compound; symmetry; functional; result
C20H10O18Sm2; P-1; r2SCAN+rVV10; "stiffness coefficient c45 -10.5 GPa; stiffness coefficient c46 21.2 GPa; stiffness coefficient c56 -7.1 GPa"
LaCuAl6; P4/mmm; DFT-r2SCAN; "zz component of the La electric-field-gradient tensor in its principal axis system 5.59 ×10²¹ V/m²; lanthanum electric field gradient (EFG) asymmetry parameter 0.00; magnitude of the La quadrupole coupling constant 27.9 MHz; highest pure quadrupole resonance frequency of lanthanum 5.97 MHz; zz component of the Cu electric-field-gradient tensor in its principal axis system 1.83 ×10²¹ V/m²; copper electric field gradient (EFG) asymmetry parameter 0.00"
Cs3PbHg2F9; P-3m1; DFT-HSE06; "theoretical minimum vertical gap between the valence and conduction bands 3.94 eV; theoretical band gap in the presence of spin-orbit coupling 2.61 eV; theoretical minimum vertical band gap in the presence of SOC 3.87 eV"
At2Ge; P-3m1; r2SCAN+rVV10 shifted to the HSE06 gap; "refractive index perpendicular to the c axis at 589 nm 3.99; refractive index at 589 nm for light polarized along c 3.65"
B2N3Rh2Y3; I4/mmm; DFT-r2SCAN; "per-atom electron population of the occupied Y(4d) states 1.5; centre of gravity of the occupied Y 4d states with respect to the Fermi energy -3.59 eV; per-atom electron population of the occupied Rh(4d) states 8.2; centre of gravity of the occupied Rh 4d states with respect to the Fermi energy -3.21 eV; per-atom electron population of the occupied B(2p) states 2.1; centre of gravity of the occupied B 2p states with respect to the Fermi energy -4.66 eV"
AlAu2Ca2; C2/m; DFT-r2SCAN; "spectral extent of optical hyperbolicity 0.00 eV; mean imaginary part of the interband dielectric function from 800 to 2500 nm 39"
AgAu6Ba2Bi; C2/m; DFT-r2SCAN; "reflectivity at 450 nm 54 %; reflectivity at 550 nm 59 %; reflectivity at 633 nm 63 %; reflectivity at 650 nm 62 %"
AgNa3O2; Ibam; r2SCAN with spin–orbit coupling; "spin splitting ΔEVB 0.00 meV; valence-band spin-splitting strength αv 0.00 eV Å; spin splitting of the conduction band 0.00 meV; conduction-band spin-splitting constant α 0.00 eV Å"
BaClFMnO4P; P21/c; r2SCAN+U; "rigidity modulus 41.7 GPa; Young's modulus (Y) 107 GPa; Poisson ratio (ν) 0.28; mass density 4.24 g/cc; inverse volume compressibility 78.0 GPa; universal anisotropic index 0.82"
Ca2Cu3GaGe4; P-4m2; DFT-r2SCAN; "magnitude of the Ga quadrupole coupling constant 13.1 MHz; highest pure quadrupole resonance frequency of gallium 6.55 MHz"
AcCrO6Os; P312; r2SCAN+U; "average QTAIM charge of Cr 1.91 e; average QTAIM charge of Ac 2.42 e; average QTAIM charge of Os 2.52 e; average QTAIM charge of O -1.14 e"
Br6KTl2Y; R3; r2SCAN+rVV10; "energy above hull (E_hull) 46 meV per atom; E_coh 3.51 eV per atom; mass density 4.64 g/cc; E_form (SOC) -1.585 eV per atom"